Computed values

ZrSn<sub>3</sub>S<sub>5</sub>Te<sub>3</sub> in P3m1, #156 was studied in DFT (LDA), where its density of electronic states g(E) within roughly 0.4 eV on either side of the Fermi level equals 0.283 states/eV per atom.

Cr<sub>2</sub>In<sub>2</sub>C in P6<sub>3</sub>/mmc, #194 was studied in PET-OMat-S (machine-learned potential), where its softest optical mode frequency at q = 0 (negative if unstable) equals 23.37 1/cm.

Hg<sub>4</sub>Zn<sub>4</sub>Se<sub>7</sub>Te in P3m1, #156 was studied in DFT-PBEsol, where its E<sub>f</sub> equals -0.4 eV per atom.

Ru<sub>2</sub>RhAl<sub>3</sub> in P4/mmm, #123 was studied in DFT-PBEsol, where its E<sub>f</sub> equals -0.8 eV per atom.